Calculated properties

The (100) surface of δ′-Ti2N (I41/amd) (6.2 Å film) was studied in DFT-r2SCAN, where its surface energy equals 1.99 J/m2.
Within DFT-PBEsol, the (001) surface of WMo2 (I4/mmm) (14.1 Å film) is found to have a surface energy of 3.59 J/m2.
Cd4HgS5(11-20) (R3m, no. 160) (film 4.2 angstroms in thickness) was studied in PET-OMat-S+D3(BJ) (machine-learned potential), where its surface energy equals 0.44 J/m2.
Within DFT-PBE, Ni3Cu2Al5(110) (P4/mmm, no. 123) (film 4.1 angstroms in thickness) is found to have a surface energy of 1.36 J/m2.